Computed values

Within r2SCAN+D3(BJ)-ATM, Na2LaSbTe3S (Pm) is found to have a ΔHf of -1.19 eV atom⁻¹.

Within r2SCAN+rVV10, Sb6STe8 (Cm) (remark: doubtful: it includes the strain energy of another functional's geometry) is found to have a ΔHf of -0.14 eV atom⁻¹.

Within DFT-LDA, a two-dimensional structure of Ga3TeSeS (Cm) (1L) is found to have a ΔHf of -0.50 eV atom⁻¹.

CsNa2F3 (Immm) was studied in DFT-LDA (remark: doubtful: it includes the strain energy of another functional's geometry), where its ΔHf equals -2.84 eV atom⁻¹.

Pt2Ni2Cu3Ru (I4mm) was studied in DFT (PBEsol), where its ΔHf equals 0.10 eV atom⁻¹.

Within vdW-DF-C09, CdZnS2 (Pmn2_1) (remark: doubtful: it includes the strain energy of another functional's geometry) is found to have a ΔHf of -0.76 eV atom⁻¹.

Within MACE-MPA-0 (machine-learned potential), FeAl5Cd (Ama2) is found to have a ΔHf of -0.09 eV atom⁻¹.

Mg2ScZn (P4mm) was studied in r2SCAN meta-GGA, where its ΔHf equals -0.15 eV atom⁻¹.

PtCo2Rh3Al6 (Cmmm) was studied in PET-OMat-S (machine-learned potential), where its ΔHf equals -0.88 eV atom⁻¹.

Within DFT (PBEsol), SrMnSi (P4/nmm) is found to have a ΔHf of -0.31 eV atom⁻¹.

Within PET-MAD-S 1.6 (machine-learned potential), Cs4LiAg3Ti2Te8 (C2) is found to have a ΔHf of -0.98 eV atom⁻¹.

Within DFT (PBEsol), SnGe3STeSe2 (Pm) is found to have a ΔHf of -0.26 eV atom⁻¹.

MgCd2Se3 (C2/m) was studied in r2SCAN meta-GGA, where its ΔHf equals -0.91 eV atom⁻¹.

Hf2Al (P63/mmc) was studied in HSE06 hybrid DFT, where its ΔHf equals -0.29 eV atom⁻¹.

BaAg2SnS2Se2 (C2) was studied in DFT (PBEsol), where its ΔHf equals -0.75 eV atom⁻¹.

Within DFT (PBEsol), BaCuSbSe3 (P21/m) is found to have a ΔHf of -0.84 eV atom⁻¹.